DFT results

## HgTl2Cl2 [I4/mmm]
DFT (r2SCAN) results
remark: without LO-TO splitting
highest zone-center phonon: 142 cm-1

## Hf2TiAl [P4/mmm]
MACE-MPA-0 (machine-learned potential) results
remark: without LO-TO splitting
highest zone-center phonon: 243 cm-1

## NbCu3 [P4/nmm]
DFT-PBEsol results
remark: without LO-TO splitting
highest zone-center phonon: 255 cm-1

## Sr3MgN [Pm-3m]
SOGGA results
remark: without LO-TO splitting
highest zone-center phonon: 186 cm-1

## orthorhombic Cu2GeSe3, +1% (001) biaxial strain, out-of-plane dimension fixed
DFT-PBEsol results
remark: without LO-TO splitting
highest zone-center phonon: 255 cm-1

## In3PAsSb [Cm]
DFT-PBEsol results
remark: without LO-TO splitting
highest zone-center phonon: 300 cm-1

## Li4Se3S [P3m1]
hybrid DFT (HSE06) results
remark: without LO-TO splitting
highest zone-center phonon: 376 cm-1

## Pd3In [Pm-3m], +1.6% [110] uniaxial strain, lateral dimensions fixed
WC results
remark: without LO-TO splitting
highest zone-center phonon: 196 cm-1

## Na2AgAuSe2 [P-6m2]
MACE-MPA-0 (machine-learned potential) results
remark: without LO-TO splitting
highest zone-center phonon: 161 cm-1

## AgNaSn2I6 [R3]
DFT (r2SCAN) results
remark: without LO-TO splitting
highest zone-center phonon: 142 cm-1

## Ba4BiAsO8 [Cmmm], +1.5% axial strain in the [100] direction
MACE-MPA-0 (machine-learned potential) results
remark: without LO-TO splitting
highest zone-center phonon: 592 cm-1

## AuIn2Sn [I-4m2]
DFT-PBEsol results
remark: without LO-TO splitting
highest zone-center phonon: 130 cm-1

## BaBi2O6 [P-31m]
DFT (r2SCAN) results
remark: without LO-TO splitting
highest zone-center phonon: 572 cm-1

## W4ZnGeC2 [P-6m2]
DFT-PBEsol results
remark: without LO-TO splitting
highest zone-center phonon: 635 cm-1

## V4Ge3Sn [R3m]
DFT-PBEsol results
remark: without LO-TO splitting
highest zone-center phonon: 303 cm-1

## YCd2SbO6 [R3]
hybrid DFT (HSE06) results
remark: without LO-TO splitting
highest zone-center phonon: 722 cm-1